[rVV10] C8H5ClAs4 in P-1: calculated Eg = 1.38 eV
[OFR2] Ce2Se2BrCl in P-4m2, +2% uniaxial strain along [001], other dimensions held: calculated Eg = 0.00 eV